Computed values

crystal, symmetry, system, method, remark, result
α-Ti3C2Si, -, -, optB88-vdW, -, density of states within about 0.4 eV of the Fermi level 0.320 states/eV per atom
θ-TaN, P-6m2, "(11-20) surface, 4.4 Å film", optB86b-vdW, -, density of states within about 0.2 eV of the Fermi level 1.080 states/eV per atom
TiNb3Li4, R-3m, "Cu substituting for Li (site 1 of 2), under -1% of biaxial strain in the (111) plane, 1 in 16", GGA-PBEsol, -, density of states within about 0.4 eV of the Fermi level 0.671 states/eV per atom
cubic Zr2HO3, No. 224, -, WC, doubtful, density of states within about 0.4 eV of the Fermi level 0.539 states/eV per atom
TiSn3O8, C222, -, MACE-MPA-0 (machine-learned potential), -, shear modulus (Hill average) 49.76 GPa; Young's modulus (Hill average) 133.6 GPa; energy of mixing from SnO2 and TiO2 in the I41/amd structure 14.59 meV/atom; Poisson's ratio (Hill average) 0.343; longitudinal speed of sound in a polycrystal 6.178 km/s; transverse speed of sound in a polycrystal 3.023 km/s
YAl2InN4, Cmmm, -, GGA-PBE, -, electron effective mass 0.15 m_e
trigonal RuCoNi, No. 156, -, GGA-PBEsol, -, longitudinal speed of sound in a polycrystal 6.342 km/s; transverse speed of sound in a polycrystal 3.451 km/s; elastic Debye temperature 507.2 K
trigonal Sc2AlN3, No. 164, "(10-10) surface plane, 10.8 Å thick film", r²SCAN, -, electron affinity 2.86 eV